DFT results

Crystal  Space group  Functional  Average volume per atom [Å³ per atom]
orthorhombic AgAu$_3$La$_2$  Pmm2  DFT (PBEsol)  23.4